1. orthorhombic Cd<sub>2</sub>HgS<sub>2</sub>Se (100) (Cmc2<sub>1</sub>, no. 36), 18.9 Å film: Stillinger-Weber (force field) surface energy γ 0.89 J m-2